Calculated properties

SnGaKS$_4$ [#82] was studied in PBEsol+D3(BJ), where its bulk modulus equals 22 GPa.